Computed values

TaNb12Bi3 (Pmmm, orthorhombic) was studied in r2SCAN, where its density of states at the Fermi energy equals 0.55 per eV per atom.
Within r2SCAN, Y2IrAgGa4 (Amm2, orthorhombic) is found to have a computed Eg of 0.00 eV.
Within r2SCAN, YAu3Ga2 (C2/m) is found to have a gallium 4p occupation number per atom of 2.5 and a centroid of the occupied Ga 4p PDOS (EF = 0) of -3.47 eV.
Within r2SCAN, CeV2Al20 (Fd-3m, cubic) is found to have an EFG Vzz (Ce) of 0.00 ×10²¹ V/m², an EFG Vzz (V) of -2.43 ×10²¹ V/m², a (Vxx − Vyy)/Vzz at the V site of 0.00, an absolute value of eQV_zz/h at the vanadium nucleus of 3.06 MHz and a maximum vanadium nuclear quadrupole resonance (NQR) frequency of 0.656 MHz.